Calculations on Ca substituting for Lu in LaLuO3 (space group P3m1) (1 in 6) with PBE yield a substitutional energy of 3.72 eV. With PBE+D3(BJ), we obtain for an In_{Al} center (next to 3 As and 1 Sb) in ordered Ga₀.₂Al₀.₈As₀.₆Sb₀.₄ (space group Cm) (1 out of 12) (remark: doubtful: it includes the strain energy of another functional's geometry) a substitutional energy of 0.38 eV. With PBEsol, we obtain for I substituting for Br in LiH2OBr (space group Cmcm) (1 in 8) a substitutional energy of 0.66 eV. With PET-OMat-S (machine-learned potential), we obtain for an I_{Se} center (site 1 of 2) in Zn₃S₂Se (space group P3m1) (1 out of 8) a substitutional energy of 1.12 eV.